Co2 In1 Y1 (No. 51), (001) surface plane, film thickness 21.2 Å
functional: PBEsol
near-Fermi-level density of states (DOS, window half-width ≈ 0.2 eV): 1.336 states/eV per atom
spin polarisation of the electronic states near the Fermi level: -50.55 %
largest local spin magnetic moment μ_spin: 1.352 Bohr magnetons

Hf2 O8 Ta1 Ti1 (No. 21)
functional: SevenNet-l3i5 (machine-learned potential)
formation enthalpy: -3.20 eV per atom

Al1 N2 Ta1 (No. 156)
functional: HSE06
near-Fermi-level density of states (DOS, window half-width ≈ 0.2 eV): 0.390 states/eV per atom
Fermi-surface average of v_F: 3.505 10⁵ m/s

Cu1 In5 Y1 (No. 123), neutral Y vacancy, 28-site supercell
functional: HSE06
near-Fermi-level density of states (DOS, window half-width ≈ 0.4 eV): 0.402 states/eV per atom

OsTe2, (010) film, about 13 Å thick, with Se for the outermost Te
functional: HSE06
electron affinity (EA): 4.51 eV

B2 Pt5 (No. 2), neutral Pt self-interstitial, 28-site supercell
functional: r2SCAN+SOC
near-Fermi-level density of states (DOS, window half-width ≈ 0.4 eV): 0.427 states/eV per atom

Co1 Cu1 Ni4 W2 (No. 123)
functional: PBEsol
a-axis length: 3.600 angstrom
c: 7.232 angstrom
crystallographic density D_x: 12.84 g cm⁻³
nearest-neighbor distance averaged over all atoms: 2.543 angstrom
mean bond length at the W site for 12-fold coordination: 2.549 angstrom

Cl6 I1 Se6 W1 (No. 2), neutral Cl on the Se site (site 3 of 3), 28-site supercell
functional: r2SCAN+D3(BJ)
near-Fermi-level density of states (DOS, window half-width ≈ 0.4 eV): 0.541 states/eV per atom